We ran r2SCAN+rVV10 on PuLa2Na3S6 in C2/m, No. 12 and found that its size of the spin moment per plutonium atom with spin-orbit interaction included is 4.55 μ_B and its total spin magnetic moment with spin-orbit coupling is 4.86 μB per formula unit.
We ran r²SCAN on Zn3PdBa2Ge4 in P-4m2, No. 115 and found that its average Bader volume per Ba atom is 25.3 Å^3, its average Bader volume per Pd atom is 21.6 Å^3, its average Bader volume per Zn atom is 16.9 Å^3 and its average Bader volume per Ge atom is 23.1 Å^3.
We ran r²SCAN on Ga4Au3Ca2Sb in P-4m2, No. 115 and found that its cell volume per atom is 21.2 A^3/atom.
When Y2LaP3 in Immm, No. 71 is calculated with r²SCAN, the volume-specific absorption cross-section σ_abs/V of a small sphere in H₂O (400–700 nm) is 11 μm²/μm³ and the volume-specific absorption cross-section σ_abs/V of a small sphere in H₂O (700–1350 nm) is 4.2 μm²/μm³.
When In2CaSi2O8 in P21/c, No. 14 is calculated with r²SCAN, the elastic stiffness constant C44 is 37.1 GPa, the elastic stiffness constant C55 is 33.4 GPa, the elastic stiffness constant C66 is 46.7 GPa, the elastic stiffness constant C15 is -0.4 GPa, the elastic stiffness constant C25 is 8.8 GPa and the elastic stiffness constant C35 is 6.0 GPa.
We ran r2SCAN+rVV10 shifted to the HSE06 gap on SnSr2GeTe4 in P2/m, No. 10 and found that its RI at 589 nm (close to the ab-plane normal) is 3.79, its refractive index at 589 nm in a direction 5° from the a axis is 4.48 and its nb(589 nm) is 4.50.
When Au2AgSr4 in Cm, No. 8 is calculated with r²SCAN, the Drude plasma frequency is 2.41 eV, the √⟨v_F²⟩ is 3.42 ×10⁵ m/s, the figure of merit ρ0λ is 31.3 ×10⁻¹⁶ Ω m², the lowest Drude plasma frequency is 2.19 eV, the maximum plasma energy ħω_p is 2.68 eV and the ρλ product along the best axis is 26.4 ×10⁻¹⁶ Ω m².
We ran r²SCAN on Mo4W3V2 in P-3m1, No. 164 and found that its interband ε2 at 0.5 eV is 38, its interband ε2 at 0.75 eV is 28, its interband ε2 at 1 eV is 39, its interband ε2 at 1.25 eV is 37, its interband ε2 at 1.5 eV is 34 and its interband ε2 at 2 eV is 25.
When C12H30N4O4 in P-1, No. 2 is calculated with r2SCAN+rVV10, the ΔE(VB1–VB2) is 0.00 eV.
When AuLa2Si2 in C2/m, No. 12 is calculated with r²SCAN, the La 5d projected DOS at the Fermi level (states/eV per La atom) is 0.75, the La 4f projected DOS at the Fermi level (states/eV per La atom) is 0.065, the Au 5d projected DOS at the Fermi level (states/eV per Au atom) is 0.077 and the Si 3p projected DOS at the Fermi level (states/eV per Si atom) is 0.17.
When Sn5AsSe4 in I4/m, No. 87 is calculated with r2SCAN+rVV10, the density of states at the Fermi level is 0.30 per eV per atom.
We ran r²SCAN on Pd9Nb2Y in I4/mmm, No. 139 and found that its resistivity–mean free path product along the worst axis is 35.9 ×10⁻¹⁶ Ω m².
When C8H9CuF8N4Sb in P4/nmm, No. 129 is calculated with r2SCAN+rVV10, the net magnetic moment μ is 0.00 μB/atom.
We ran r²SCAN on Sn3FeSe in Pm-3m, No. 221 and found that its ΔHf is 0.04 eV/atom.
We ran r²SCAN on Chevrel-phase Mo6YbS8 and found that its bare conduction-electron plasma energy Ep is 1.44 eV, its minimum Drude plasma frequency over polarization directions is 1.28 eV, its lowest volume plasmon energy Ep is 22.04 eV, its solar absorptance of an opaque sample is 62 %, its luminous transmittance of a 10 nm thick film is 25 % and its bandwidth of hyperbolic dispersion is 0.00 eV.
We ran r²SCAN on TaPt9Al2 in P4/mmm and found that its absolute value of the nuclear quadrupole coupling constant of aluminum is 0.450 MHz and its max. NQR freq. (Al) is 0.135 MHz.